r2SCAN on HSE06 geometries gives a complex of substitutional Ta on the Hf site and substitutional Al on the Hf site in HfZrO4 in #7 (polar orthorhombic phase, Hf and Zr in alternate (001) planes, charge -1, spin 1/2, about C1 symmetry, nucleus: Zr with 7 O at 2.08 to 2.29 Å, 3.39 Å from the atom with the most spin) (remark: not checked against measurements) a ⁹¹Zr quadrupole coupling constant CQ of 31.3 MHz.

PBEsol on HSE06 geometries gives a complex of substitutional Sc on the Zr site and substitutional Nb on the Zr site in monoclinic ZrO2 (charge +1, spin 1/2, about C1 symmetry, nucleus: Zr with 7 O at 2.06 to 2.26 Å, 2.26 Å from the atom with the most spin) (remark: a lower, rearranged state exists) a ⁹¹Zr quadrupole coupling constant CQ of -30.4 MHz and a ∫(ρ↑ − ρ↓) dV over the atom's Voronoi cell of -0.010 electrons.

HSE06 gives a complex of an interstitial H atom and substitutional La on the Zr site in ZrSiO4 in #141 (charge -1, spin 1/2, about C1 symmetry, nucleus: Zr with 8 O at 2.15 to 2.36 Å, with the most spin) (remark: not checked against measurements; this charge is never the stable one) a ⁹¹Zr quadrupole coupling constant CQ of -47.5 MHz and an asymmetry parameter of the electric-field-gradient (EFG) tensor of 0.40.

HSE06 gives a complex of substitutional Zr on the Al site and substitutional Sc on the Al site in w-AlN (charge 0, spin 1/2, about C1 symmetry, nucleus: Zr with 4 N at 2.04 to 2.12 Å, part of the defect and with the most spin) (remark: not checked against measurements) a ⁹¹Zr quadrupole coupling constant CQ of 33.2 MHz and an asymmetry parameter of the electric-field-gradient (EFG) tensor of 0.80.

DD-PBE0 on HSE06 geometries predicts that a complex of substitutional Zr on the Hf site and substitutional Zr on the Hf site in monoclinic HfO2 in #14 (charge -1, spin 1/2, about C1 symmetry, nucleus: Zr with 7 O at 2.09 to 2.30 Å, part of the defect and with the most spin) (remark: not checked against measurements) has a ⁹¹Zr quadrupole coupling constant CQ of -18.1 MHz.

DD-PBE0 on HSE06 geometries gives a complex of an In vacancy and substitutional Zr on the In site in c-In2O3 (charge -1, spin 1/2, on the In site with 6 O at a mean 2.18 Å and the In site with 6 O at a mean 2.19 Å, about C1 symmetry, nucleus: Zr with 6 O at 1.97 to 2.26 Å, part of the defect, 5.37 Å from the atom with the most spin) (remark: this charge is never the stable one; the sign means little, as η is near 1) a ⁹¹Zr quadrupole coupling constant CQ of 37.5 MHz.

HSE06 gives a Zr substitutional in cubic diamond (C) (charge +1, spin 1/2, about Cs symmetry, nucleus: Zr with 12 C at 1.90 to 2.65 Å, part of the defect, 1.9 Å from the atom with the most spin) a ⁹¹Zr quadrupole coupling constant CQ of 33.4 MHz, an asymmetry parameter of the electric-field-gradient (EFG) tensor of 0.45, a ∫(ρ↑ − ρ↓) dV over the atom's Voronoi cell of 0.164 electrons, a s contribution to the site's PAW-sphere spin magnetisation of 0.009 electrons, an atomic p spin population ρp (PAW sphere) of 0.017 electrons and an integrated d spin density inside the atomic PAW sphere of 0.148 electrons.